According to r2SCAN with HSE06 band edges, Tl on AlSb(110) (remark: this method failed a lab check: a barrier's change between two contacts on one III–V crystal; this method failed a lab check: a barrier's change between two nitrides or other such compounds on Si or Ge) has an n-type Schottky barrier of 1.17 eV and a p-type Schottky barrier of 0.406 eV.
At the r2SCAN+rVV10 with HSE06 band edges level, R-3 ZnTiO3(0001) on R-3m KNdTe2(10-14) (remark: 4f levels left out) shows a VBM of ZnTiO3 relative to KNdTe2 of -2.95 eV and a CBM of ZnTiO3 relative to KNdTe2 of 0.219 eV.